Computed values

Calculations on a surface Ni atom (bonded to 4 Si, and to F of the adsorbate; 0.1 Å above the adsorbate-free surface's top heavy atom) beside intact adsorbed SF4 on clean NiSi(010) surface (indexed in Pnma with b as the shortest axis) (surface concentration Γ = 0.89 nm⁻²) with r2SCAN on r2SCAN+rVV10 geometries (remark: the thin slab distorts; the surface is metastable, as it has a lower form; at best metastable, as a reacted form is lower) yield a Bader charge of Ni (ground state) of -0.30 e and a Bader charge of Ni (with the core hole, counting its charge) of 0.07 e.
Calculations on an extra Ni atom in amorphous Hf2Si2O5N2 (charge 0, mean over cells) with r²SCAN (remark: a learned potential made the glass) yield a Bader charge of Ni (at the transition state of migration) of 0.30 e, a net spin moment (at the transition state of migration) of 0.0 μB, a distance from Ni to its nearest atom (at the transition state of migration) of 1.91 Å and a strain energy of the glass (at the transition state of migration) of 0.46 eV.
Calculations on a single interstitial Ni atom in a-Y2O3 (q = -1, average of the lowest-energy sites of the cells) with r²SCAN (remark: a learned potential made the glass; charge or spin leaves the guest in some cells) yield a Bader charge of Ni of -0.09 e and a net spin moment of 1 μB.
With r²SCAN, we obtain for a single interstitial Ni atom in a-AlN (q = +2, average of the lowest-energy sites of the cells) (remark: a learned potential made the glass) a Bader charge of Ni of 0.59 e and a net spin moment of 0.0 μB.
With r²SCAN, we obtain for a single interstitial Ni atom in a-La2O3 (in charge state +2, mean value across supercells) (remark: a learned potential made the glass) a Bader charge of Ni (at the start of migration) of 1.05 e, a net spin moment (at the start of migration) of 1.3 μB, a distance from Ni to its nearest atom (at the start of migration) of 1.89 Å and a strain energy of the glass (at the start of migration) of 2.31 eV.